Simulation summary

Formula; Space group; Case; Theory; Remark; Result
β-MoAg2O4; -; electron transport; HSE06+SOC; -; "Seebeck coefficient at 300 K (doping 1e+18 per cm³) -474 μV/K; Seebeck coefficient at 300 K (doping 1e+19 per cm³) -280 μV/K; Seebeck coefficient at 300 K (doping 1e+20 per cm³) -116 μV/K; Seebeck coefficient at 300 K (doping 1e+21 per cm³) -91 μV/K"
Zn3As2O8; P2_1/c, No. 14; hole carriers; HSE06+SOC; -; "Seebeck coefficient at 300 K (doping 1e+18 per cm³) 612 μV/K; Seebeck coefficient at 300 K (doping 1e+19 per cm³) 414 μV/K; Seebeck coefficient at 300 K (doping 1e+20 per cm³) 223 μV/K; Seebeck coefficient at 300 K (doping 1e+21 per cm³) 78 μV/K"
Cu3SbS4; Pmn2_1, No. 31; hole carriers; r²SCAN+SOC; The undoped crystal's own electrons and holes change the coefficient by 10 μV/K or more up to 10²⁰ per cm³ at 300 K, up to 10²⁰ at 600 K and up to 10²¹ at 900 K, and the second set's often at heavier doping and lower temperature too. Those values, of which some even have their sign reversed, hang on the gap, and on giving electrons and holes the same relaxation time. r2SCAN usually makes a gap too narrow. HSE06 gives these bands a gap of 0.49 eV; "Seebeck coefficient at 300 K (doping 1e+18 per cm³) -85 μV/K; Seebeck coefficient at 300 K (doping 1e+19 per cm³) -25 μV/K; Seebeck coefficient at 300 K (doping 1e+20 per cm³) 160 μV/K; Seebeck coefficient at 300 K (doping 1e+21 per cm³) 67 μV/K"
fergusonite NbLuO4; -; hole carriers; r²SCAN+SOC; -; "Seebeck coefficient at 300 K (doping 1e+18 per cm³) 652 μV/K; Seebeck coefficient at 300 K (doping 1e+19 per cm³) 454 μV/K; Seebeck coefficient at 300 K (doping 1e+20 per cm³) 262 μV/K; Seebeck coefficient at 300 K (doping 1e+21 per cm³) 103 μV/K"
Sr6GeO8; Fm-3m; holes; HSE06+SOC; -; "Seebeck coefficient at 300 K (doping 1e+18 per cm³) 714 μV/K; Seebeck coefficient at 300 K (doping 1e+19 per cm³) 516 μV/K; Seebeck coefficient at 300 K (doping 1e+20 per cm³) 318 μV/K; Seebeck coefficient at 300 K (doping 1e+21 per cm³) 123 μV/K"
RhLaCa3O6; R-3c, No. 167; electron transport; r²SCAN+SOC; -; "Seebeck coefficient at 300 K (doping 1e+18 per cm³) -789 μV/K; Seebeck coefficient at 300 K (doping 1e+19 per cm³) -591 μV/K; Seebeck coefficient at 300 K (doping 1e+20 per cm³) -393 μV/K; Seebeck coefficient at 300 K (doping 1e+21 per cm³) -198 μV/K"
MoS2; P-6m2, No. 187; electron transport; r²SCAN+SOC; -; "Seebeck coefficient at 300 K (doping 1e+18 per cm³) -620 μV/K; Seebeck coefficient at 300 K (doping 1e+19 per cm³) -422 μV/K; Seebeck coefficient at 300 K (doping 1e+20 per cm³) -228 μV/K; Seebeck coefficient at 300 K (doping 1e+21 per cm³) -81 μV/K"
Sr3BN3; P4/mmm, No. 123; electron transport; r²SCAN+SOC; The undoped crystal's own electrons and holes change the coefficient by 10 μV/K or more up to 10¹⁸ per cm³ at 900 K, and the second set's often at heavier doping and lower temperature too. Those values hang on the gap, and on giving electrons and holes the same relaxation time. r2SCAN usually makes a gap too narrow. HSE06 gives these bands a gap of 1.30 eV; "Seebeck coefficient at 300 K (doping 1e+18 per cm³) -360 μV/K; Seebeck coefficient at 300 K (doping 1e+19 per cm³) -174 μV/K; Seebeck coefficient at 300 K (doping 1e+20 per cm³) -51 μV/K"
RhNb3(PO4)6; R3; electrons; HSE06+SOC; The electrons are so heavy that they may hop rather than move in bands, which the calculation assumes; "Seebeck coefficient at 300 K (doping 1e+18 per cm³) -723 μV/K; Seebeck coefficient at 300 K (doping 1e+19 per cm³) -525 μV/K; Seebeck coefficient at 300 K (doping 1e+20 per cm³) -326 μV/K; Seebeck coefficient at 300 K (doping 1e+21 per cm³) -127 μV/K"
Pd3NaSi2; Imm2, No. 44; electron transport; HSE06+SOC; -; "Seebeck coefficient at 300 K (doping 1e+18 per cm³) -8 μV/K; Seebeck coefficient at 300 K (doping 1e+19 per cm³) -8 μV/K; Seebeck coefficient at 300 K (doping 1e+20 per cm³) -8 μV/K; Seebeck coefficient at 300 K (doping 1e+21 per cm³) -5 μV/K"
anticotunnite Mg2Si; -; electron transport; r²SCAN+SOC; The undoped crystal's own electrons and holes change the coefficient by 10 μV/K or more up to 10²⁰ per cm³ at 300 K, up to 10²¹ at 600 K and up to 10²¹ at 900 K, and the second set's often at heavier doping and lower temperature too. Those values, of which some even have their sign reversed, hang on the overlap, and on giving electrons and holes the same relaxation time. r2SCAN can close a real gap; "Seebeck coefficient at 300 K (doping 1e+18 per cm³) 7 μV/K; Seebeck coefficient at 300 K (doping 1e+19 per cm³) 7 μV/K; Seebeck coefficient at 300 K (doping 1e+20 per cm³) 5 μV/K; Seebeck coefficient at 300 K (doping 1e+21 per cm³) -14 μV/K"
AlTlSe2; I4/mcm, No. 140; electron transport; r²SCAN+SOC; The undoped crystal's own electrons and holes change the coefficient by 10 μV/K or more up to 10¹⁸ per cm³ at 900 K, and the second set's often at heavier doping and lower temperature too. Those values hang on the gap, and on giving electrons and holes the same relaxation time. r2SCAN usually makes a gap too narrow. HSE06 gives these bands a gap of 0.79 eV; "Seebeck coefficient at 300 K (doping 1e+18 per cm³) -350 μV/K; Seebeck coefficient at 300 K (doping 1e+19 per cm³) -166 μV/K; Seebeck coefficient at 300 K (doping 1e+20 per cm³) -53 μV/K"
UNa2F8; I4/mmm, No. 139; hole carriers; r²SCAN+SOC; The holes are so heavy that they may hop rather than move in bands, which the calculation assumes; "Seebeck coefficient at 300 K (doping 1e+18 per cm³) 699 μV/K; Seebeck coefficient at 300 K (doping 1e+19 per cm³) 501 μV/K; Seebeck coefficient at 300 K (doping 1e+20 per cm³) 306 μV/K; Seebeck coefficient at 300 K (doping 1e+21 per cm³) 135 μV/K"
Ag3SnP7; P21/m; holes; r²SCAN+SOC; The undoped crystal's own electrons and holes change the coefficient by 10 μV/K or more up to 10¹⁸ per cm³ at 600 K and up to 10¹⁹ at 900 K, and the second set's often at heavier doping and lower temperature too. Those values hang on the gap, and on giving electrons and holes the same relaxation time. r2SCAN usually makes a gap too narrow. HSE06 gives these bands a gap of 1.09 eV; "Seebeck coefficient at 300 K (doping 1e+18 per cm³) 516 μV/K; Seebeck coefficient at 300 K (doping 1e+19 per cm³) 320 μV/K; Seebeck coefficient at 300 K (doping 1e+20 per cm³) 146 μV/K; Seebeck coefficient at 300 K (doping 1e+21 per cm³) 46 μV/K"
ordered Cd0.2Zn0.8O; I-4m2, No. 119; hole carriers; r²SCAN+SOC; The undoped crystal's own electrons and holes change the coefficient by 10 μV/K or more up to 10¹⁸ per cm³ at 600 K and up to 10¹⁹ at 900 K, and the second set's often at heavier doping and lower temperature too. Those values, of which some even have their sign reversed, hang on the gap, and on giving electrons and holes the same relaxation time. r2SCAN usually makes a gap too narrow. HSE06 gives these bands a gap of 1.88 eV; "Seebeck coefficient at 300 K (doping 1e+18 per cm³) 672 μV/K; Seebeck coefficient at 300 K (doping 1e+19 per cm³) 475 μV/K; Seebeck coefficient at 300 K (doping 1e+20 per cm³) 285 μV/K; Seebeck coefficient at 300 K (doping 1e+21 per cm³) 113 μV/K"
C2H2BrN3Zn; P2_1/c, No. 14; hole carriers; r²SCAN+SOC; The holes are so heavy that they may hop rather than move in bands, which the calculation assumes; "Seebeck coefficient at 300 K (doping 1e+18 per cm³) 753 μV/K; Seebeck coefficient at 300 K (doping 1e+19 per cm³) 554 μV/K; Seebeck coefficient at 300 K (doping 1e+20 per cm³) 356 μV/K; Seebeck coefficient at 300 K (doping 1e+21 per cm³) 156 μV/K"